Calculated properties

Q: What does DFT-PBEsol give for FeNiB2 in Pmc21 (-1.6% uniaxial strain along [010]) (remark: doubtful)?
A: The density of states within about 0.2 eV of the Fermi energy is 0.228 states/eV per atom.

Task: estimate the DFT-r2SCAN result for MnO$_{6}$Sr$_{2}$Ti in P4/mmm (remark: not the ground state).
Answer: highest spin magnetic moment among all atomic sites 2.519 μB